First-principles data

Calculations on Ta_Cr in A15 IrCr3 (on 1 of 24 sublattice sites) with DFT-PBEsol yield a substitution energy of -0.15 eV.

With DFT (r2SCAN), we obtain for Te_i× in orthorhombic Ni2Y5Te (Fmmm) (32-atom simulation cell) a largest shift of a host atom of 2.393 Å.

With DFT-PBEsol, we obtain for the tetragonal Zn5Cu4Ag(1 1 0) surface (P4/mmm) (slab thickness = 6.0 Å) a surface energy of 1.39 J/m².

With DFT (r2SCAN), we obtain for Pd substituting for Co (next to 8 Si) in VCo3Si5 (I-4m2) (1 in 12) a lattice constant a of 3.782 Å, a lattice constant c of 16.33 Å, a mean distance from the doped site to its 8 nearest neighbours of 2.475 Å and a change in volume per atom of 1.791 %.

With SG4, we obtain for the tetragonal Zn4CuIr3(1 0 0) surface (I4/mmm) (slab thickness = 10.5 Å) a density of states within about 0.2 eV of the Fermi level of 0.457 states/eV per atom.

Calculations on Ti_Ca (11-fold site) in orthorhombic Ca3SiO (Imma) (x_Ti = 16.7%) with PBEsol+DMFT yield a largest lasting moment of a d shell in the paramagnet of 1.800 μB and a largest instantaneous moment of a d shell of 2.157 μB.

Calculations on 1T-platinum(IV) selenide (P-3m1) with HSE06+D3(BJ) yield a density of states within about 0.4 eV of the Fermi level of 0.156 states/eV per atom.

With hybrid DFT (HSE06), we obtain for the (100) surface of AgAlS2 (Pna21) (16.4 Å film) an ionization potential of 6.63 eV.

Calculations on the tetragonal ZnLiKTe2(1 0 0) surface (I-4m2) (slab thickness = 17.3 Å) with vdW-DF3-opt2 yield an electron affinity of 3.42 eV.

With optB88-vdW, we obtain for V_Pd× (4-fold site) in monoclinic AgPdO2 (C2/m) (24-atom simulation cell) (remark: doubtful: the moment doesn't fit the electron count, so bands are partly filled on this k-mesh) a computed widest gap near the Fermi level of 0.210 eV and a computed gap between filled and empty levels of 0.000 eV.

With SevenNet-l3i5 (machine-learned potential), we obtain for orthorhombic Ga2IrZr (Cmcm) an energy of formation of -0.67 eV per atom.

Calculations on Nb_Hf in orthorhombic HfAg2Rb2S4 (C222) (on 1 of 4 sublattice sites) with r²SCAN+D3(BJ)-ATM yield a computed widest gap near the Fermi level of 1.813 eV and a computed gap between filled and empty levels of 0.387 eV.